Simulation summary

[r2SCAN+rVV10] short-circuited capacitor of tetragonal P4mm KNbO3(001) with TiN(001) electrodes, 17 cation planes thick, ending in NbO2, rock-salt TiN strained to fit the film, abrupt single-domain model (remark: not checked against measurements; the electrode is strained by up to 6.0%; carriers spilled into the film in r2SCAN+rVV10, so barriers and fields reflect a pinned band edge, not the interface): polarisation along the film normal at mid-thickness as a proportion of its bulk value = 86 %
[r²SCAN] fcc Ir(111) dosed at random with C to 7.8 atoms/nm² and then annealed, mean of 2 samples, 102 Å² surface cell: avg. Ir-C bond length, deposit–substrate = 1.93 Å
[optB88-vdW//r2SCAN+rVV10] SiOCH, modeled as methylated amorphous SiO2 with 2.8 Si-CH3 and 1.4 OH per nm², reaction O-H* + CoCp(CO)2 → O-Co(CO)2* + CpH (CoCp(CO)2 = dicarbonyl(cyclopentadienyl)cobalt), 1.45 nm² cell (remark: not checked against measurements; one patch of a glass that a learned potential made; the slab may have a lower form): reaction energy to the adsorbed products, relative to the separated reactants = 0.44 eV
[HSE] HfO2 (Pca21), interstitial Co (remark: a lower state may be missing; less sure for a partly filled d or f shell; the host's gap may be too narrow; this method missed its lab check): (3+/2+) level relative to the valence band maximum = 1.54 eV, (3+/2+) level's depth below the conduction band minimum = 4.53 eV, (2+/+) level relative to the valence band maximum = 2.80 eV, (2+/+) level's depth below the conduction band minimum = 3.28 eV, (+/0) level relative to the valence band maximum = 4.38 eV, (+/0) level's depth below the conduction band minimum = 1.69 eV
[scalar-relativistic PBE0] an isolated pair of neutral Cu and Rh atoms, lowest electronic state found, relative to the separate atoms (remark: not checked against measurements): interatomic potential at 2.2 Å = -1.751 eV
[HSE06 ΔSCF] HfO2 on Si(001) with a nitrided SiO2 interfacial layer, O atom (bonded to 2 Si at 1.62 to 1.72 Å with an angle of 151°; 1.7 Å from the defect's centre; 0.2 Å into the amorphous SiO2 from the Si/SiO2 interface at the channel's upper face) at a Si dangling bond (backed by two Si and one O) (charge -1; at the Si/SiO2 interface at the channel's upper face) in a stack (remark: atoms' shifts narrowly missed their lab check; one small model of the interface): O 1s BE shift vs. the mean BE inside defect-free a-SiO2 on the channel's top surface = -1.94 eV
[r2SCAN + T-matrix and Boltzmann transport] zinc-blende GaAs (F-43m), vacancy on As's site, charge +3, no free-carrier scattering, 1e20 defects/cm³ (remark: this method missed its lab check on dopants that give free carriers; the defect's scattering is probably a little low; a lower structure may have been missed; this charge state may not be the stable one): κph at 300 K for a 20 nm phonon-boundary scattering length = 4.45 W/m-K, κph at 300 K for a 100 nm phonon-boundary scattering length = 7.32 W/m-K, κph at 300 K for a 1000 nm phonon-boundary scattering length = 10.8 W/m-K
[transition-state theory on r2SCAN+rVV10] bare (0001) face of ruthenium, dicarbonyl(cyclopentadienyl)cobalt adsorbed on a full inhibitor layer of aniline (bound by aniline → C6H6N* + ½ H2; 1.9 per nm²), less one molecule per cell,, 1.57 nm² cell, gas at 10 Pa (remark: not checked against measurements; with estimated vibrations): log10 θeq of the intact molecule at 250 °C, neglecting reactions = 0.0
[r2SCAN+rVV10] isolated Se adatom on an unsupported 1T-HfSe2 monolayer: lowest-energy charge state for a mid-gap Fermi level = 0.00 e
[RPBE] ZrAu3 intermetallic (Pmmn), with the a axis shorter than b (remark: not checked against measurements): ρ₀λ product along a (constant mean free path approximation) = 17.6 ×10⁻¹⁶ Ω m², resistivity–mean free path product for transport along b, constant-λ approximation = 9.44 ×10⁻¹⁶ Ω m², (ρ₀λ)_c, constant mean free path = 20.7 ×10⁻¹⁶ Ω m², direction-averaged ρ₀λ product (constant mean free path approximation) = 14.2 ×10⁻¹⁶ Ω m²
[B2GP-PLYP-D3(BJ)//ωB97X-D3(BJ)] gas-phase dissociative ionization e⁻ + HfF2(NMe2) → HfF2 + NMe2⁺ + 2 e⁻ (remark: not checked against measurements; the spin-orbit correction may lower a closed shell slightly too much; a ground state's spin is unsure; the ion is taken intact, though it has a lower isomer): thermodynamic threshold (T = 0 K) = 12.83 eV
[HSE06 on r2SCAN geometries] amorphous In-Ga-Zn-O (In:Ga:Zn = 1:3:2), Ga atom (bonded to 4 O; 3.66 Å from the defect) at an O vacancy holding one H (charge -1; as H on metal; the missing O was bonded to 1 Ga and 3 Zn; nearest metals Ga at 1.6 Å, Zn at 1.6 Å, Ga at 2.0 Å, Ga at 3.2 Å and Ga at 3.3 Å) (remark: such values missed their lab check; a learned potential made the glass; it may ionize in a larger cell; metals trap two of the electrons, and in HSE06 such forms are almost never as stable as charge +1): ⁷¹Ga C_Q = 14.6 MHz